Simulation summary

Task: estimate the r2SCAN+rVV10 result for a surface O atom (bonded to 3 Al, and to Si of the adsorbate; 0.2 Å below the adsorbate-free surface's top heavy atom) beside reacted SiH2Cl2 (split into SiH2 (on O) and 2 × Cl (on Al)) on pristine (0001) facet of α-phase Al₂O₃ (coverage 0.73 per nm²) (remark: other products may be lower).
Answer: smallest bonded O–Al distance 1.79 Å, longest O–Al bond length 1.93 Å and substrate–adsorbate bond distance d(O–Si) 2.00 Å